Q: What does PBEsol ΔSCF on r2SCAN+rVV10 geometries give for an O atom (in ClMoO2; bonded to Mo) of the adsorbed product of the step MoO2Cl2 → MoO2Cl* + Cl* on ZnO(101̄0) (wurtzite, clean surface) (surface coverage 0.75 nm⁻²) (remark: its lab check passed, but had no case like this; the product may have lower forms; less sure, as electrons probably drifted into a level that the hole pulls down)?
A: The binding energy E_b of the oxygen 1s level with respect to the vacuum level of the surface without adsorbates (calibrated to one measured line) is 536.48 eV and the O 1s CLS relative to the substrate component is 0.87 eV.

Task: estimate the PBEsol ΔSCF on r2SCAN+rVV10 geometries result for an O atom (in C2H3O2; bonded to C, and to Al of the surface; one of 2 alike) of reacted acetic acid (split into C2H3O2 (on Al) and H (on N)) on AlN(101̄0) (clean surface) (surface coverage 1.08 nm⁻²) (remark: its lab check passed, but had no case like this; other products may be lower).
Answer: binding energy E_b of the oxygen 1s level with respect to the vacuum level of the surface without adsorbates (calibrated to one measured line) 537.93 eV

Task: estimate the RPBE ΔSCF on r2SCAN+rVV10 geometries result for an O atom (bonded to C, and to Co of the surface; one of 3 alike) of intact adsorbed Mo(CO)6 on clean Co(0001) surface (surface coverage 1.19 nm⁻²) (remark: its lab check passed, but had no case like this; at best metastable, as a reacted form is lower).
Answer: O 1s core-electron binding energy (CEBE) from E_F on a scale anchored to one measured line 530.79 eV

Q: What does HSE06 ΔSCF on r2SCAN+rVV10 geometries give for a surface O atom (bonded to H and Si, and to Hf of the adsorbate; level with the adsorbate-free surface's top heavy atom) beside the adsorbed product of the step O-Hf(NEtMe)3* → O-Hf(NEtMe)(NMeCHMe)* + HNEtMe (earlier: Hf(NEtMe)4 binds at O-H and loses NEtMe as HNEtMe) on α-cristobalite SiO₂ (101) with silanol number α_OH = 4.9 nm⁻² (single silanols) (surface coverage 0.61 nm⁻²) (remark: its lab check passed, but had no case like this; the product may have lower forms)?
A: The binding energy E_b of the oxygen 1s level with respect to the vacuum level of the surface without adsorbates (calibrated to one measured line) is 539.70 eV and the O 1s CLS relative to the substrate component is 1.75 eV.

Task: estimate the PBEsol ΔSCF on r2SCAN+rVV10 geometries result for an O atom (in CHO; bonded to C, and to Ir of the surface) of reacted HCHO (split into CHO (on Ir) and H (on Ir)) on clean Ir(111) surface (surface coverage 0.98 nm⁻²) (remark: other products may be lower).
Answer: O 1s core-electron binding energy (CEBE) from E_F on a scale anchored to one measured line 531.16 eV

Task: estimate the r2SCAN ΔSCF on r2SCAN+rVV10 geometries result for an O atom (in C5H9O2; bonded to C, and to Si of the surface; accepting an H bond from O) of reacted acetylacetone (enol) (turned into C5H9O2 (with H from the slab, on Si)) on H/Si(111) (1 ML, one H on each top Si) (surface coverage 0.87 nm⁻²) (remark: other products may be lower).
Answer: binding energy E_b of the oxygen 1s level with respect to the vacuum level of the surface without adsorbates (calibrated to one measured line) 536.37 eV

Q: What does PBEsol ΔSCF on r2SCAN+rVV10 geometries give for a surface O atom (bonded to 3 Ti, and to Al of the adsorbate; level with the adsorbate-free surface's top heavy atom) beside intact adsorbed AlMe3 on O-terminated TiN(111) (1 ML of O on the sites of the next N layer, with H on one third of the O atoms) (surface coverage 1.08 nm⁻²) (remark: its lab check passed, but had no case like this; an idealized termination)?
A: The O 1s core-electron binding energy (CEBE) from E_F on a scale anchored to one measured line is 530.91 eV.

Task: estimate the LAK ΔSCF on r2SCAN geometries result for an O atom (bonded to 1 Ti at 1.90 Å and 2 Hf at 2.02 to 2.04 Å; 1.8 Å into the monoclinic HfO2(001) from the electrode's outer plane) in a stack of monoclinic HfO2(001) between Ti3AlC(001) electrodes (remark: atoms' shifts narrowly missed their lab check; one small model of the interface; the stack's own moments are left out; the oxide's binding energies are probably too high).
Answer: BE(O 1s) from the Fermi level after calibration against a single measured line 530.94 eV

Task: estimate the PBEsol ΔSCF on r2SCAN+rVV10 geometries result for a surface O atom (bonded to H and 2 Al; accepting an H bond from O, donating an H bond to Cl, donating an H bond to O; 2.5 Å below the adsorbate-free surface's top heavy atom) beside reacted ClF3 (split into ClFO (with O from the slab, with no bond to the surface) and 2 × F (on Al)) on amorphous Al2O3 with 7.2 OH per nm² (coverage 0.90 per nm²) (remark: its lab check passed, but had no case like this; one small patch, and a learned potential made the glass; the surface is metastable, as it has a lower form; other products may be lower).
Answer: binding energy E_b of the oxygen 1s level with respect to the vacuum level of the surface without adsorbates (calibrated to one measured line) 538.15 eV and O 1s CLS relative to the substrate component 2.11 eV

Task: estimate the r2SCAN ΔSCF on HSE06+D3(BJ) geometries result for the mean line of the regular O atoms inside the SnO in a stack of amorphous-Al₂O₃/SnO(001) stack (remark: one small model of the interface).
Answer: energy separation between the O 1s core level and the SnO VBM, after calibration to one experimental XPS peak 530.49 eV

Q: What does HSE06 ΔSCF on r2SCAN+rVV10 geometries give for a surface O atom (bonded to 3 Hf, and to Hf of the adsorbate; 1.3 Å below the adsorbate-free surface's top heavy atom) beside the adsorbed product of the step O-Hf(NEtMe)3* → O-Hf(NEtMe)(NMeCHMe)* + HNEtMe (earlier: Hf(NEtMe)4 binds at O-H and loses NEtMe as HNEtMe) on hydroxylated m-HfO₂(1̄11) with terminal and bridging OH coverages of 2.3 and 2.3 nm⁻² (surface coverage 0.76 nm⁻²) (remark: its lab check passed, but had no case like this; the product may have lower forms)?
A: The binding energy E_b of the oxygen 1s level with respect to the vacuum level of the surface without adsorbates (calibrated to one measured line) is 535.48 eV and the O 1s CLS relative to the substrate component is 0.28 eV.

Task: estimate the PBEsol ΔSCF on r2SCAN geometries result for an O atom (bonded to 1 Ti at 1.89 Å and 2 Hf at 2.06 to 2.26 Å; 1.9 Å into the amorphous HfO2 from the electrode's outer plane) in a stack of a-HfO₂ between two TiN(001) contacts (5.2 extra O/nm²) (remark: atoms' shifts narrowly missed their lab check; one small model of the interface; the stack has a lower, rebuilt form; the oxide's binding energies are probably too high).
Answer: BE(O 1s) from the Fermi level after calibration against a single measured line 530.18 eV